crystal, symmetry, functional, remark, result, observed
rhombohedral Sc₃BiO₆, R3, PBEsol, -, bulk modulus 157 GPa, -
L11 PtCo, R-3m, vdW-DF-cx, not the ground state, calculated band gap 0.00 eV, "PtCo (P4/mmm): band gap = 0 eV (metallic, no gap)"